Computed values

We ran ωB97X-D3(BJ) on the gas-phase ligand exchange Ta((CH3)3CN)(N(CH3)2)3 + Si2H6 → TaH((CH3)3CN)(N(CH3)2)2 + CH3N(CH3)SiH2SiH3 and found that its Ta-N distance (reacting bond in the first reactant) is 2.00 Å, its Ta-N Mayer bond order (reacting bond in the first reactant) is 1.06, its Hirshfeld charge on the Ta in the first reactant is 0.67 e, its Si-H distance (reacting bond in the second reactant) is 1.49 Å, its Si-H Mayer bond order (reacting bond in the second reactant) is 0.95 and its Hirshfeld charge on the Si at the reaction site in the second reactant is 0.2 e.

We ran ωB97X-D3(BJ) on gaseous Ta(NtBu)Br3⁺ (doublet, cation of: tribromo(tert-butylimido)tantalum) and found that its Ta-N distance is 1.844 Å, its shortest Ta-Br distance (center to ligand) is 2.365 Å, its longest Ta-Br distance (center to ligand) is 2.377 Å, its smallest Br-Ta-Br angle is 110 degrees, its largest Br-Ta-Br angle is 114 degrees and its smallest Br-Ta-N angle is 105 degrees.

When the transition state in the aqueous cleavage of the Ta-N bond of TaO(OH)2-NHTaO(OH)2 (a cluster model of the oxidised surface of a nitride of Ta) by acid hydrolysis with H3O⁺ (3 further explicit waters, etchant at 1 mol/L, hydrolysis; at this point: Ta-N breaks) is calculated with B3LYP-D4/C-PCM, the Ta-N distance (bond to the leaving group) is 3.484 Å and the magnitude of the imaginary frequency is 68 cm-1.

We ran ωB97X-D3(BJ) on gaseous Ta(NMe2)4⁺ (singlet, cation of: tetrakis(dimethylamido)tantalum) and found that its Ta-N distance (center to ligand) is 1.941 Å, its smallest N-Ta-N angle is 108 degrees and its largest N-Ta-N angle is 111 degrees.

We ran PBE0-D3(BJ) on gaseous Ta(NEt)(OtBu)3 and found that its Ta-N distance (centre to ligand) is 1.771 Å, its Ta-O distance (centre to ligand) is 1.895 Å, its intrinsic atomic orbital charge on the central Ta is 1.60 e and its Bader charge on the central Ta is 2.75 e.

We ran ωB97X-D3(BJ) on the gas-phase ligand exchange TaF5 + SiH3N(CH3)2 → Ta(N(CH3)2)F4 + SiH3F and found that its Ta-N distance (new bond in the first product) is 1.93 Å, its Ta-N Mayer bond order (new bond in the first product) is 1.24, its Hirshfeld charge on the Ta in the first product is 0.91 e, its Si-F distance (new bond in the second product) is 1.61 Å, its Si-F Mayer bond order (new bond in the second product) is 1.06 and its Hirshfeld charge on the Si in the second product is 0.43 e.

When gaseous Ta(NH2) (name: amidotantalum) is calculated with ωB97X-D3(BJ), the Ta-N distance is 1.938 Å.

When gaseous Ta(NtBu)⁺ (singlet, cation of: (tert-butylimido)tantalum) is calculated with ωB97X-D3(BJ) (remark: a ground state's spin is unsure), the Ta-N distance is 1.696 Å.

We ran ωB97X-D3(BJ) on gaseous Ta(NtBu)F2⁺ (singlet, cation of: (tert-butylimido)difluorotantalum) and found that its Ta-N distance is 1.716 Å, its Ta-F distance (center to ligand) is 1.844 Å, its F-Ta-F angle is 110 degrees, its smallest F-Ta-N angle is 105 degrees and its largest F-Ta-N angle is 106 degrees.

When gaseous Ta(NtBu)Br3 (name: tribromo(tert-butylimido)tantalum) is calculated with ωB97X-D3(BJ), the Ta-N distance is 1.732 Å, the Ta-Br distance (center to ligand) is 2.437 Å, the Br-Ta-Br angle is 112 degrees, the smallest Br-Ta-N angle is 106 degrees and the largest Br-Ta-N angle is 107 degrees.